Computed values

| Compound | Case | Functional | Remark | Isotropic ¹⁷⁷Hf hyperfine coupling a [MHz] | Axial ¹⁷⁷Hf hyperfine coupling b (A∥ = a + 2b) [MHz] |
|---|---|---|---|---|---|
| monoclinic HfO2 | N_O-Sc_Hf, charge +1, spin 1/2, on the O site with 3 Hf at a mean 2.08 Å, about C1 symmetry, nucleus: Hf with 7 O at 2.07 to 2.26 Å, 3.1 Å from the atom with the most spin | r2SCAN on HSE06 geometries | the isotropic part lacks core polarization | 19.4 | 1.46 |